{"formula": "CaRuRhSi2", "sg": "I-4m2, tetragonal", "xc": "r2SCAN, quasi-harmonic to first order", "thermal expansion coefficient along the c axis at 300 K calculated with r2SCAN [10⁻⁶/K]": 12.3}
{"formula": "Pt2Sc2O7", "sg": "Fd-3m", "xc": "r2SCAN, quasi-harmonic to first order", "thermal expansion coefficient along the c axis at 300 K calculated with r2SCAN [10⁻⁶/K]": 7.3}
{"formula": "Hf3RhO", "sg": "Cmcm, orthorhombic", "xc": "r2SCAN, quasi-harmonic to first order", "thermal expansion coefficient along the c axis at 300 K calculated with r2SCAN [10⁻⁶/K]": 1.1}
{"formula": "Ga2SiO5", "sg": "Pnnm, orthorhombic", "xc": "r2SCAN, quasi-harmonic to first order", "thermal expansion coefficient along the c axis at 300 K calculated with r2SCAN [10⁻⁶/K]": -1.7}
{"formula": "CdIn4Sb4S", "sg": "R3m, rhombohedral", "xc": "r2SCAN+rVV10, quasi-harmonic to first order", "thermal expansion coefficient along the c axis at 300 K calculated with r2SCAN [10⁻⁶/K]": 4.5}